Calculated properties

When C2Cl5Pr4 [Immm, no. 71] is calculated with r2SCAN, the R at λ = 450 nm is 34 %, the R at λ = 550 nm is 29 %, the R at λ = 633 nm is 30 % and the R at λ = 650 nm is 29 %. We ran r2SCAN+rVV10 on La2Ni2Te [P-6m2] and found that its plasma energy ħω_p is 2.20 eV, its RMS Fermi velocity is 2.26 ×10⁵ m/s, its product of resistivity and mean free path is 24.6 ×10⁻¹⁶ Ω m², its min. plasma freq. is 1.27 eV, its ħω_p (max) is 2.54 eV and its ρ × λ (best axis) is 19.1 ×10⁻¹⁶ Ω m². We ran r2SCAN+rVV10 on Hg4MgTe5 [I-4m2, no. 119] and found that its slope of Eg versus pressure is 58.7 meV/GPa, its theoretical slope of Eg versus the natural logarithm of volume is -2.47 eV, its theoretical derivative of the smallest direct gap with respect to ln V is -2.47 eV and its bulk modulus of elasticity is 42.0 GPa. When AsC2InNb4 [P-6m2, no. 187] is calculated with r2SCAN, the C_abs/V of a small sphere in water (400–700 nm) is 11 μm²/μm³ and the C_abs/V of a small sphere in water (700–1350 nm) is 5.8 μm²/μm³. When ScMgZrAl [F-43m] is calculated with r2SCAN, the NN Mg–Zr separation is 2.98 Å, the NN Sc–Mg separation is 2.98 Å and the NN Zr–Al separation is 2.98 Å. We ran r2SCAN+rVV10 shifted to the HSE06 gap on C15H18N2O2 [P1, no. 1] and found that its direct absorption edge (α = 1 μm⁻¹) is 3.61 eV, its theoretical blueshift of the absorption onset from the bandgap is 0.01 eV, its direct absorption edge (α = 10 μm⁻¹) is 3.62 eV, its α_direct at λ = 589 nm is 0.00 per μm and its photovoltaic efficiency limit of a 0.5 μm film from direct optical transitions is 0.9 %. When Se3Sr [Pc, no. 7] is calculated with HSE06, the theoretical E_gap is 1.27 eV. We ran r2SCAN shifted to the HSE06 gap on Zn2GeSiAs4 [I-4] and found that its index of refraction at 589 nm for light polarized perpendicular to the c-axis is 4.00 and its nc(589 nm) is 4.14. We ran HSE06 on Cr2FeKO8 [P-3, no. 147] and found that its theoretical lowest direct bandgap is 3.32 eV. We ran r2SCAN on MgO5SiTi [Cc, no. 9] and found that its effective hole mass mh along the reciprocal axis a* is 2.7 m₀, its hole mass parallel to the c-axis is 8.1 m₀ and its b-axis hole effective mass is 10 m₀. We ran r2SCAN on Ge2TaTi2 [P4/mbm, no. 127] and found that its ε1 at 633 nm is 3.9 and its optical dielectric constant (imaginary part, 633 nm) is 18. When P3YZr2 [Immm, no. 71] is calculated with r2SCAN, the formation energy is -1.62 eV/atom. When C9H14Br2O2 [P-1] is calculated with r2SCAN+rVV10, the electron effective mass at 17° from the normal to the bc plane is 7.1 m₀, the effective mass of electrons (17° from the normal to the a–c plane) is 10 m₀ and the electron effective mass in a direction tilted 17 degrees from the c axis is 31 m₀. When Ga3Ni4PdY2 [P-4m2, no. 115] is calculated with r2SCAN, the average volume per atom is 15.9 Å³ per atom. We ran r2SCAN on CCa10O27P6 [P1, no. 1] and found that its energy above the convex hull is 0.0 meV atom⁻¹, its cohesive energy Ec is 5.92 eV/atom and its crystallographic density Dx is 3.16 g/cc. In the lab, CCa10O27P6 (apatite) shows a density of 3.16 g/cm³ (X-ray density, from lattice parameters). When AgBr7Cs2 [I4/mmm, no. 139] is calculated with r2SCAN+rVV10, the EFG Vzz (Cs) is 1.30 ×10²¹ V/m², the EFG asymmetry parameter η at the Cs site is 0.00, the Cs quadrupolar coupling magnitude is 0.108 MHz, the highest Cs NQR frequency is 0.023 MHz, the EFG Vzz (Ag) is -9.22 ×10²¹ V/m² and the EFG asymmetry parameter η at the Ag site is 0.00.